Calculated properties

Q: What does rev-vdW-DF2 give for atomic H adsorbed on Ru(0001) precovered with 1.9 chd per nm² (1.59 nm² cell, chd: 1,3-cyclohexadiene) (remark: this method missed its lab check on clean surfaces)?
A: The E_f [reference species: H2(g)] is -0.58 eV.

Task: estimate the HISS result for N on O's site in amorphous InGaZnO4 of low density (5.53 g/cm³) (at an O site originally bonded to Ga at 1.85 Å, Zn at 1.87 Å, Zn at 1.97 Å, Fermi level at the conduction band minimum, against ½N2 and ½O2) (remark: a learned potential made the glass; not checked against measurements, and a related check on crystals missed; one site in one model).
Answer: ΔEf (charge +1) 5.90 eV and ΔEf (charge -1) 4.30 eV

Q: What does r2SCAN+rVV10//rev-vdW-DF2 give for the MoO(OH)Cl2/Mo(111) adsorption system (remark: the same calculation in rev-vdW-DF2 missed its lab check; some starts fell apart, so it may be short-lived)?
A: The formation energy ΔEf with respect to solid molybdenum and gaseous HCl, H2O and H2 is -7.29 eV.